1. SiC (P63mc), C substituting for Si at the Si core of an intrinsic (vacancy-type) Frank partial, 4H polytype, b = 1/4[0001], u = ⟨11-20⟩, stacking-fault plane (0001), lowest-energy core model found, linear defect density 1 per 12.3 Å: DFT (r2SCAN) shortest interatomic distance to C at the core in charge state 0 1.65 Å, Löwdin charge on C at the dislocation core in charge state 0 -0.16 e, distance r from the core center, most stable site, charge state 0 2.7 Å, percentage excess in Voronoi volume, in the pristine core, at its preferred site in charge state 0 15.4 %
2. InP (F-43m), C_In at the P core of the 90° Shockley partial dislocation, Burgers vector 1/6⟨112⟩, line along ⟨110⟩, glide plane (111), core structure: glide set, with the double-period reconstruction, one defect per 16.7 Å of line: DFT (r2SCAN) dNN(C), bulk, q = +1 1.99 Å, net charge on the carbon atom from Löwdin population analysis, for the bulk defect with total charge +1 -0.42 e
3. Si (Fd-3m), interstitial C at a vacancy Frank partial dislocation, Burgers vector 1/3⟨111⟩, line along ⟨110⟩, fault plane (111), core structure: 5/7 ring, with every atom fourfold, one defect per 15.4 Å of line: DFT (r2SCAN) dNN(C), bulk, q = 0 1.73 Å, net charge on the carbon atom from Löwdin population analysis, for the bulk defect with total charge 0 -1.02 e, V_rel in bulk (charge state 0) 7.9 Å³